formula	case	method	remark	net spin magnetic moment in charge state 0 [μB]	d_min(Si–Si) across the vacancy, q = 0 [Å]
O vacancy near the SiO2/Si0.75Ge0.25(110) interface, with Si0.75Ge0.25 strained to Si	5.1 Å into the amorphous SiO2 from interface 1, at a site bonded to 2 Si	DFT-HSE06	one site in one model	0.00	2.39